When vanadium replacing Al in sapphire (Al₂O₃) (N↑ − N↓ equivalent to 1 μB at q = +1 and 2 μB at q = 0) is calculated with HISS (remark: such values missed their lab check), the vertical emission energy for radiative electron capture at charge state +1 is 5.20 eV, the vertical absorption energy for exciting an electron from the defect at charge 0 to the conduction band is 7.85 eV, the E_em for hole capture at q = 0 (vertical, if radiative) is 1.60 eV and the vertical photoionization energy for hole emission from charge state +1 is 4.25 eV.
When Ti replacing Hf next to Mg replacing Hf in monoclinic HfO₂ (N↑ − N↓ equivalent to 0 μB at q = -2 and 1 μB at q = -3) is calculated with HISS (remark: the pair isn't bound at some charges; the host also self-traps holes; such values missed their lab check), the E_em for hole capture at q = -3 (vertical, if radiative) is 3.41 eV and the vertical photoionization energy for hole emission from charge state -2 is 5.78 eV.
When vanadium replacing Si next to Sc replacing Si in 4H-SiC [P6₃mc] (kk configuration on Si sites, total magnetic moment 1 μ_B for q = +1 and 0 μ_B for q = 0, metastable configuration for q = 0) is calculated with DD-r²SCAN (remark: such values missed their lab check), the vertical emission energy for radiative electron capture at charge state +1 is 2.77 eV and the vertical photoionization energy for hole emission from charge state +1 is 0.73 eV.